Calculated properties

InGaZnO4 (amorphous), O atom (bonded to 1 In, 1 Ga and 1 Zn; 2.77 Å from the defect) at an O vacancy holding one H (charge +1; as H on metal; the missing O was bonded to 1 Ga and 2 Zn; nearest metals Ga at 1.7 Å, Zn at 2.2 Å, Zn at 2.3 Å, Ga at 3.2 Å and Ga at 3.4 Å) by r2SCAN (remark: such values missed their lab check; a learned potential made the glass) → C_Q (e²qQ/h) of ¹⁷O 5.23 MHz, quadrupolar asymmetry parameter ηQ 0.31